the substitution of NH2OH for H2O in aqueous [Ni(NH2OH)2(H2O)4]²⁺ to form [Ni(NH2OH)3(H2O)3]²⁺ (ligand, in any protonation state: hydroxylamine) was studied in ωB97M-V/SMD//B3LYP-D4 with no outer waters (remark: this method missed its lab check; the method's mean absolute error on like measurements is 8.1 log units), where its log10 of the stability constant at 25 °C equals 2.6 and its ΔG°_rxn(25 °C) equals -14.6 kJ/mol.
Within hybrid DFT (HSE06), an N vacancy near the interface of Si3N4 on the polar faces of GaN (5.5 Å into the amorphous Si3N4 from interface 1, the Ga face, (0001), of GaN against Si3N4, at a site bonded to 3 Si) (remark: one site in one model; the defect moves or rebonds away from this site; this method missed its lab check) is found to have an isotropic Si-29 hyperfine coupling constant of the atom with the largest spin density, charge state 0 of -369.7 MHz.
Within DD-RSH-CAM, interstitial oxygen in rhombohedral AlF3 is found to have a minimum O–F interatomic distance in charge state +2 of 1.20 Å, a minimum O–F interatomic distance in charge state +1 of 1.27 Å, a minimum O–F interatomic distance in charge state 0 of 1.36 Å and a minimum O–Al interatomic distance in charge state -1 of 1.73 Å.
The reaction CH3* + H* → CH4(g) (recombinative desorption) at two neighbouring rebonded atoms at a step's foot (Ge-CH3 and Ge-H) on 2×1-reconstructed Si(001) with rebonded SB steps, otherwise H-terminated (in-plane supercell area 4.73 nm²) was studied in transition-state theory on rev-vdW-DF2//r2SCAN+rVV10 (remark: r2SCAN+rVV10 missed its lab check on barriers; a state with two lone dangling bonds may have a lower, spin-polarized form), where its log10(k/s⁻¹) at 400 °C equals -2.9, its log10(k/s⁻¹) at 600 °C equals 0.8, its log10(k/s⁻¹) at 800 °C equals 3.1 and its log10(k/s⁻¹) at 1000 °C equals 4.7.
An In atom (neighbours O at 2.14, 2.15, 2.17, 2.17 and 2.45 Å; nearest metal Ga at 3.16 Å; 2.24 Å from the defect) at an O vacancy (charge +1; the missing O was bonded to 3 In and 1 Zn; nearest metals In at 2.1 Å, Zn at 2.2 Å, In at 2.2 Å, In at 2.6 Å and Ga at 3.3 Å) in amorphous In-Ga-Zn-O (In:Ga:Zn = 2:1:1) was studied in DFT (r2SCAN) (remark: a learned potential made the glass; it may ionize in a larger cell; this form is never the stable one in HSE06), where its s-like net spin within the atom's PAW radius equals 0.044 electrons, its α minus β p-electron population in the atom's PAW sphere equals 0.021 electrons and its spin-up minus spin-down d occupation in the atom's PAW sphere equals 0.004 electrons.
Within r2SCAN+rVV10, an O atom (bonded to C, and to Hf of the surface; O-C 1.27 Å, O-surface Hf 2.19 Å) of intact adsorbed Mo(CO)6 on clean monoclinic HfO2(-111) slab (adsorbate coverage of 0.76 per nm²) is found to have a height z (z = 0 at the top heavy atom of the adsorbate-free surface) of 1.3 Å.
Within r2SCAN+rVV10//rev-vdW-DF2, the CH3C(CH)N/Mo(110) adsorption system (remark: the same calculation in rev-vdW-DF2 missed its lab check) is found to have a formation energy relative to CH4(g), NH3(g) and H2(g) of 1.31 eV.
An O atom (bonded to 2 In and 1 Ga; 3.89 Å from the defect) at interstitial H (charge +1; as a hydroxyl; nearest metals Zn at 2.4 Å, In at 2.6 Å, In at 2.7 Å, In at 2.8 Å and In at 2.8 Å) in amorphous phase of InGaZnO4 (3 K/ps quench) was studied in HSE06 on r2SCAN geometries (remark: such values missed their lab check; a learned potential made the glass), where its ¹⁷O QCC (C_Q) equals 5.86 MHz.